Simulation summary

Within r²SCAN+SOC, Mg2NbAg3 (P4/mmm) is found to have a ΔEf of 0.0 eV/atom. Within MACE-MPA-0 (machine-learned potential), ordered CdSn0.5Si0.5Bi2 (I-42m) is found to have a ΔEf of 0.2 eV/atom. Within DFT (r2SCAN), La2O3 (R-3) is found to have a ΔEf of -3.6 eV/atom. Measurements on La2O3 (A-type hexagonal, P-3m1) find a formation enthalpy of -1793.7 kJ/mol. Within DFT-LDA, AgIn2Sb (Cm) (remark: doubtful: it includes the strain energy of another functional's geometry) is found to have a ΔEf of 0.1 eV/atom. ScRuRh2B (P4/mmm) was studied in RPA@r²SCAN, where its ΔEf equals -0.6 eV/atom. RbLiCdO2 (P3m1) was studied in DFT (PBEsol), where its ΔEf equals -1.3 eV/atom. double perovskite Ba2CdTeO6 was studied in DFT-LDA (remark: doubtful: it includes the strain energy of another functional's geometry), where its ΔEf equals -2.3 eV/atom. Within SCAN, Sc2AgSi2 (P4/mbm) is found to have a ΔEf of -0.7 eV/atom. Within DFT (PBEsol), Sr2CuO2F2 (I4/mmm) is found to have a ΔEf of -2.7 eV/atom. Within optPBE-vdW, Ti3NbCN3 (R3m) (remark: doubtful: it includes the strain energy of another functional's geometry) is found to have a ΔEf of -1.5 eV/atom. Within hybrid DFT (HSE06), Ag4CuAu3As4 (I-42m) is found to have a ΔEf of 0.1 eV/atom. Li2CdGeSe4 (I-42m) was studied in DFT (PBEsol), where its ΔEf equals -0.6 eV/atom. Within GAM, YVO4 (I41/amd) is found to have a ΔEf of -2.7 eV/atom. Within hybrid DFT (HSE06), Zr5Nb (C2/m) is found to have a ΔEf of 0.1 eV/atom. Ca2NF (Fd-3m) was studied in DFT (PBEsol), where its ΔEf equals -2.1 eV/atom. ordered Cd0.6Hg0.4S (I-4m2) was studied in PET-OMAD-S (machine-learned potential), where its ΔEf equals -0.5 eV/atom.